TaRu3 in P-6m2, (10-11) surface; r2SCAN; E_surf: 2.70 J/m²
SmCuW2O8 in P-1, no. 2, (10-1) face; r2SCAN; E_surf: 0.58 J/m²
CeIrZn2 in Cmcm, no. 63, (112) face; r2SCAN; E_surf: 1.14 J/m²
NbCuSi2 in P4/nmm, (102) surface; r2SCAN; E_surf: 2.12 J/m²
Hf4NbN5 in I4/m, no. 87, (100) face; r2SCAN; E_surf: 2.09 J/m²
Sn15VTe16 in Im-3m, no. 229, (211) face; r2SCAN+rVV10; E_surf: 0.40 J/m²
Fe6Co in R-3m, no. 166, (20-25) face; r2SCAN; E_surf: 2.78 J/m²
LiGaSnSe4 in I-4, no. 82, (101) face; r2SCAN+rVV10 (remark: may be polar); E_surf: 0.55 J/m²
Hf15NbO32 in P1, no. 1, (011) face; r2SCAN; E_surf: 1.26 J/m²
W11Al4 in P-1, (011) surface; r2SCAN; E_surf: 3.02 J/m²
YAl2N3 in Cmc2_1, no. 36, (010) face; r2SCAN; E_surf: 1.79 J/m²
Fe2Al in C2/m, (11-2) surface; r2SCAN; E_surf: 2.07 J/m²
AgC2N3 in P3_121, no. 152, (11-20) face; r2SCAN+rVV10; E_surf: 0.23 J/m²
Ba4AuSn11O16 in P1, (010) surface; r2SCAN; E_surf: 0.34 J/m²
antifluorite K2O in Fm-3m, no. 225, (111) face; r2SCAN+rVV10; E_surf: 0.32 J/m²
Ni5Pd2 in Ibam, (120) surface; r2SCAN; E_surf: 1.75 J/m²